## Pt4Sc2GeSi (space group Amm2, no. 38)
r2SCAN meta-GGA results
maximum ρλ over the transport axes: 36.8 ×10⁻¹⁶ Ω m²